DFT results

PBEsol run on Zr4CN3 in C2/m, (010) surface, 4.9 Å film finished: mean nearest-neighbour distance = 2.216 Å, film thickness t from the outermost nuclear positions = 3.317 Å, shortest interatomic distance d_min = 2.186 Å
PBEsol run on HfZrSe4(11-20) surface in R-3m, 5.0 Å film finished: mean nearest-neighbour distance = 2.617 Å, film thickness t from the outermost nuclear positions = 2.990 Å, shortest interatomic distance d_min = 2.606 Å
PBE run on HfZrC2(110) surface in P4/mmm, 9.4 Å film finished: mean nearest-neighbour distance = 2.290 Å, film thickness t from the outermost nuclear positions = 7.029 Å, shortest interatomic distance d_min = 2.229 Å
PBEsol run on Co2Pd, (110)-oriented film, about 7 Å thick ({100} on the underlying cubic axes), with Cu for the outermost Pd finished: mean nearest-neighbour distance = 2.369 Å, vertical distance between the top and bottom atoms = 5.439 Å, nearest-neighbour distance from a substitution site to the rest of the slab = 2.528 Å
PBEsol run on hexagonal close-packed Zn(0001) surface, 16.2 Å film finished: mean nearest-neighbour distance = 2.635 Å, film thickness t from the outermost nuclear positions = 13.95 Å, shortest interatomic distance d_min = 2.635 Å
r2SCAN run on RhO2 in P42/mnm, (110) surface, 6.3 Å film finished: mean nearest-neighbour distance = 1.936 Å, film thickness t from the outermost nuclear positions = 5.698 Å, shortest interatomic distance d_min = 1.894 Å
PBE run on Ag2CdSn(010) surface in P21/m, 7.2 Å film finished: mean nearest-neighbour distance = 2.962 Å, film thickness t from the outermost nuclear positions = 5.304 Å, shortest interatomic distance d_min = 2.867 Å
PBE+D3(BJ) run on SnSiS2Se2 in Pm, sheet, 2 layers finished: mean nearest-neighbour distance = 2.442 Å, vertical distance between the top and bottom atoms = 8.902 Å, mean interlayer distance = 5.930 Å
PBEsol run on HfSe2(001) surface in P21/c, 16.2 Å film finished: mean nearest-neighbour distance = 2.595 Å, film thickness t from the outermost nuclear positions = 15.50 Å, shortest interatomic distance d_min = 2.452 Å
r2SCAN run on PdNiGe2(010) surface in Pmc21, 12.0 Å film finished: mean nearest-neighbour distance = 2.399 Å, film thickness t from the outermost nuclear positions = 10.84 Å, shortest interatomic distance d_min = 2.343 Å
PBE run on Pt2CuAl6(10-10) surface in P-3m1, 3.6 Å film finished: mean nearest-neighbour distance = 2.448 Å, film thickness t from the outermost nuclear positions = 2.332 Å, shortest interatomic distance d_min = 2.428 Å
PBE+D3(BJ) run on tetragonal BiOCl in P4/nmm, sheet, 2 layers finished: mean nearest-neighbour distance = 2.572 Å, vertical distance between the top and bottom atoms = 12.77 Å, mean interlayer distance = 7.442 Å
PBEsol run on orthorhombic CsPbBr3 in Pnma, (010) surface, 4.5 Å film finished: mean nearest-neighbour distance = 2.919 Å, film thickness t from the outermost nuclear positions = 5.122 Å, shortest interatomic distance d_min = 2.734 Å
PBEsol run on Cs2Te(010) surface in Pnma, 8.6 Å film finished: mean nearest-neighbour distance = 3.606 Å, film thickness t from the outermost nuclear positions = 6.955 Å, shortest interatomic distance d_min = 3.555 Å
PBE run on Ti2CN(110) surface in P4/mmm, 4.3 Å film finished: mean nearest-neighbour distance = 2.075 Å, film thickness t from the outermost nuclear positions = 2.231 Å, shortest interatomic distance d_min = 2.040 Å
PBE run on MgZnSe2(10-10) surface in P63mc, 3.6 Å film finished: mean nearest-neighbour distance = 2.426 Å, film thickness t from the outermost nuclear positions = 2.482 Å, shortest interatomic distance d_min = 2.387 Å